Computed values

Lu₂CrTh₃O₁₂ (space group Cmme) (temperature: 300) was studied in r²SCAN, where its lattice thermal conductivity along c at 300 K by the Boltzmann equation in r2SCAN equals 2.41 W/(m K).
Within r²SCAN, chalcopyrite magnesium germanium phosphide (temperature: 300) is found to have a lattice thermal conductivity along c at 300 K by the Boltzmann equation in r2SCAN of 25.87 W/(m K) and a rise in the lattice thermal conductivity in r2SCAN at 300 K with one isotope of each element of 5.6 %.
Be₃TeSe₂ (space group Cmc2₁) (temperature: 300) was studied in r2SCAN+rVV10, where its lattice thermal conductivity along c at 300 K by the Boltzmann equation in r2SCAN equals 44.53 W/(m K).
Tl₂Ba₂Bi₂Mg₁₁F₃₄ (space group P1̄) (temperature: 300) was studied in r²SCAN, where its lattice thermal conductivity along c at 300 K by the Boltzmann equation in r2SCAN equals 1.25 W/(m K).
Within r2SCAN+rVV10, TlGeTe₂ (space group P2₁/c) (temperature: 300) is found to have a lattice thermal conductivity along c at 300 K by the Boltzmann equation in r2SCAN of 0.33 W/(m K).
Within r²SCAN, LiAl₃P₂S₂ (space group P4̄m2) (temperature: 300) is found to have a lattice thermal conductivity along c at 300 K by the Boltzmann equation in r2SCAN of 16.82 W/(m K).
CsAu₃S₂ (space group P3̄m1) (temperature: 300) was studied in r²SCAN, where its lattice thermal conductivity along c at 300 K by the Boltzmann equation in r2SCAN equals 0.23 W/(m K).
Al₆Ge₄O₁₅ (space group R3) (temperature: 300) was studied in r²SCAN, where its lattice thermal conductivity along c at 300 K by the Boltzmann equation in r2SCAN equals 15.61 W/(m K).